When an interfacial O-vacancy–NH complex at the monoclinic HfO₂(001)/amorphous SiO₂ interface (0.7 Å from interface 1, on the monoclinic HfO₂ side) is calculated with TASK (remark: one site in one model; one charge is only metastable; the passivant doesn't stay bonded at the defect; includes a wider rearrangement of the stack; the same calculation in HSE06 missed its lab check), the trap level E_t(+6/+5) above E_V of monoclinic HfO₂ is -0.25 eV.